{"formula": "half-Heusler HfIrSb", "case": "Nb on the Hf site, 1-in-16 replacement", "xc": "DFT (PBEsol)", "remark": "doubtful: the moment doesn't fit the electron count, so bands are partly filled on this k-mesh", "total spin moment per cell [μB]": 0.778, "maximum site-projected spin moment [μB]": 0.411}
{"formula": "RbAuC₂", "sg": "P4/mmm", "case": "neutral interstitial Cu atom, simulation box of 32 atoms", "xc": "PBEsol+D3(BJ)", "remark": "doubtful", "total spin moment per cell [μB]": 0.183, "maximum site-projected spin moment [μB]": 0.019}
{"formula": "NiO", "sg": "R3̄m", "case": "Pb on the Ni site, 1-in-14 replacement", "xc": "PBEsol+SOC", "total spin moment per cell [μB]": 1.99, "maximum site-projected spin moment [μB]": 1.290, "maximum absolute local orbital moment [μB]": 0.126}
{"formula": "InN", "case": "Fe on the In site, 1-in-18 replacement", "xc": "r2SCAN meta-GGA", "total spin moment per cell [μB]": 4.996, "maximum site-projected spin moment [μB]": 3.882}
{"formula": "CuMn₂Se₄", "sg": "I4₁/amd", "case": "Co on the Mn site, 1-in-8 replacement", "xc": "HSE12s", "total spin moment per cell [μB]": 24, "maximum site-projected spin moment [μB]": 4.319}
{"formula": "beta-Lu₂Si₂O₇", "case": "Ta on the Lu site, 1-in-6 replacement", "xc": "r2SCAN+D3(BJ)", "total spin moment per cell [μB]": 2, "maximum site-projected spin moment [μB]": 1.031}
{"formula": "Ag3PSe4", "sg": "Pmn21", "case": "Fe substituting for Ag (site 2 of 2), 1 in 12", "xc": "HLE17", "total spin moment per cell [μB]": 3, "maximum site-projected spin moment [μB]": 2.983}
{"formula": "orthorhombic ZnSiN₂", "case": "Au on the Si site, 1-in-8 replacement", "xc": "HLE16", "total spin moment per cell [μB]": 3, "maximum site-projected spin moment [μB]": 0.606}